Calculated properties

a-InGaZnO4 surface, OH coverage 6.9 nm⁻², reaction O-H* + O-Zr(C5H5)(NMe2)2* → (O)2Zr(C5H5)(NMe2)* + HNMe2 (later ligand exchange; following O-H* + ZrCp(NMe2)3 → O-Zr(C5H5)(NMe2)2* + HNMe2; the grafted Zr is bonded to two O of the surface), 1.16 nm² slab cell; rev-vdW-DF2//r2SCAN+rVV10 (remark: r2SCAN+rVV10 missed its lab check on barriers; a higher saddle may lie on the way; may be largely strain; one patch of a glass that a learned potential made); E_a 0.82 eV; activation energy of the reverse reaction starting from the adsorbed products 0.57 eV; maximum uphill energy along the full pathway through desorption, from any state to any later one 1.43 eV
a-SiO2 (free OH areal density 1.4 nm⁻²), one impact of a neutral 15 eV Ar atom, incident along the normal, aimed at a point 0.1 Å from the middle of the widest gap between the top atoms, on a line that passes 0.78 Å from O 3.4 Å below the top and 1.48 Å from Si 3.7 Å below the top, slab at 0 K, at the moment of the greatest force on the projectile; r2SCAN meta-GGA (remark: not checked against measurements; one trajectory, not a mean; a learned potential made the glass); potential energy with respect to the substrate at rest and the projectile at infinite separation 5.35 eV